Computed values

[AM05] FeNi2Pt in #187, uniaxially strained by +1.2% along [1-100]: density of states within about 0.2 eV of the Fermi level = 1.100 states/eV per atom, mean Fermi velocity = 2.856 10⁵ m/s, spin polarisation near the Fermi level = -64.61 %, largest spin moment on one atom = 2.668 μB
[DFT-PBE] BaPbCuO3 in Imm2, at 2.5 GPa: density of states within about 0.2 eV of the Fermi level = 0.129 states/eV per atom
[DFT-PBEsol] α-titanium in #194: density of states within about 0.2 eV of the Fermi level = 1.051 states/eV per atom
[LAK] Hf2N5Ru2V in #139 (remark: doubtful: the cells may be in different spin or electronic states, so their differences needn't come from the stated change): density of states within about 0.2 eV of the Fermi level = 0.349 states/eV per atom
[PBE+D3] Al7BaGeSr in #99, +3% (001) biaxial strain: density of states within about 0.2 eV of the Fermi level = 0.339 states/eV per atom
[revTPSS] BiInNi2 in #31, +4.5% (010) biaxial strain: density of states within about 0.2 eV of the Fermi level = 0.543 states/eV per atom, energy relative to the unstrained cell = 22.35 meV/atom, mean in-plane stress, positive in tension = 4.725 GPa
[DFT-PBEsol] Hf2N4TiV in #99, under 8 GPa: density of states within about 0.2 eV of the Fermi level = 0.475 states/eV per atom
[DFT-PBE] AlCu2Ni in #65: density of states within about 0.2 eV of the Fermi level = 0.515 states/eV per atom, mean Fermi velocity = 4.721 10⁵ m/s
[optB88-vdW] Pd2NiPtGe4 in Pm: density of states within about 0.2 eV of the Fermi level = 0.343 states/eV per atom
[SCAN] Ru2CoNiAl4 in Cmmm, -1% biaxial strain in the (001) plane: density of states within about 0.2 eV of the Fermi level = 0.427 states/eV per atom
[DFT (LDA)] Si3CGe2 in P3m1: density of states within about 0.2 eV of the Fermi level = 0.140 states/eV per atom
[rev-vdW-DF2] S2Se2SnTi in #156: density of states within about 0.2 eV of the Fermi level = 0.119 states/eV per atom
[DFT-PBEsol] CuO2Zn in #156: density of states within about 0.2 eV of the Fermi level = 0.658 states/eV per atom, mean Fermi velocity = 2.167 10⁵ m/s, energy relative to the R3m structure = 3.14 meV/atom
[WC] CoMoRe6 in #187, +2% (11-20) biaxial strain (remark: doubtful: the average over energy may be far from the value at the Fermi level itself, and can even change the other way): density of states within about 0.2 eV of the Fermi level = 0.891 states/eV per atom
[DFT-r2SCAN] Ag2BaS4Sn in #12 (remark: doubtful): density of states within about 0.2 eV of the Fermi level = 0.168 states/eV per atom
[rev-vdW-DF2] Ag4Cu3In3 in Amm2, at 10 GPa: density of states within about 0.2 eV of the Fermi level = 0.272 states/eV per atom
[DFT-PBEsol] CCrFeN in #156, -2.4% (0001) biaxial strain: density of states within about 0.2 eV of the Fermi level = 0.609 states/eV per atom, mean Fermi velocity = 2.581 10⁵ m/s, spin polarisation near the Fermi level = -22.63 %, largest spin moment on one atom = 0.918 μB
[DFT-PBEsol] Ge2NbSi2Ti in #22, uniaxially strained by -1% along [010]: density of states within about 0.2 eV of the Fermi level = 0.269 states/eV per atom, energy relative to the unstrained cell = 1.486 meV/atom, uniaxial stress, positive in tension = -3.144 GPa
[DFT (LDA)] CrB-type nickel monoboride, uniaxially strained by -0.75% along [001]: density of states within about 0.2 eV of the Fermi level = 0.271 states/eV per atom, mean Fermi velocity = 4.874 10⁵ m/s, energy relative to the unstrained cell = 0.433 meV/atom, uniaxial stress, positive in tension = -2.171 GPa
[DFT-r2SCAN] HfO4V in #123, under 12 GPa: density of states within about 0.2 eV of the Fermi level = 0.123 states/eV per atom, spin polarisation near the Fermi level = 99.99 %, largest spin moment on one atom = 1.084 μB
[rev-vdW-DF2] AlCNbTi in #187, (0001) biaxial strain, ε∥ = +1.6%, ε⊥ = 0: density of states within about 0.2 eV of the Fermi level = 0.367 states/eV per atom, energy relative to the unstrained cell = 9.046 meV/atom, mean in-plane stress, positive in tension = 5.969 GPa
[DFT-PBEsol] zinc-blende gallium bismuthide, constrained to the GaSb lattice: density of states within about 0.2 eV of the Fermi level = 0.086 states/eV per atom
[WC] NiRu2Si4V in #6 (remark: doubtful: the average over energy may be far from the value at the Fermi level itself, and can even change the other way): density of states within about 0.2 eV of the Fermi level = 0.645 states/eV per atom
[DFT (LDA)] As2Fe2K in #139: density of states within about 0.2 eV of the Fermi level = 0.924 states/eV per atom, spin polarisation near the Fermi level = -63.78 %, largest spin moment on one atom = 0.760 μB
[DFT-PBE] CSnZr2 MAX phase, -1.5% (0001) biaxial strain: density of states within about 0.2 eV of the Fermi level = 0.403 states/eV per atom
[rev-vdW-DF2] BrSbTl2 in #187: density of states within about 0.2 eV of the Fermi level = 0.273 states/eV per atom
[DFT-r2SCAN] Ti2TaPd3Ge3 in Amm2, +3% biaxial strain in the (100) plane, other dimensions held: density of states within about 0.2 eV of the Fermi level = 0.513 states/eV per atom, energy relative to the unstrained cell = 31.63 meV/atom, mean in-plane stress, positive in tension = 10.11 GPa
[DFT-PBEsol] zirconium monochloride, 2D sheet, under an in-plane biaxial strain of +0.8% (remark: doubtful): density of states within about 0.2 eV of the Fermi level = 0.236 states/eV per atom
[optB86b-vdW] Ba2TiRuO6 in Fm-3m: density of states within about 0.2 eV of the Fermi level = 0.270 states/eV per atom, spin polarisation near the Fermi level = -69.82 %, largest spin moment on one atom = 1.352 μB
[DFT-PBEsol] Cr3Si-type SiTa3: density of states within about 0.2 eV of the Fermi level = 1.079 states/eV per atom
[DFT-PBEsol] V2SeS in C2/m, -0.75% uniaxial strain along [010]: density of states within about 0.2 eV of the Fermi level = 0.993 states/eV per atom, energy relative to the unstrained cell = 0.487 meV/atom, uniaxial stress, positive in tension = -1.278 GPa
[WC] AlNb3PtTa3 in #146, constrained to the Nb3Mo3PtAl lattice: density of states within about 0.2 eV of the Fermi level = 1.283 states/eV per atom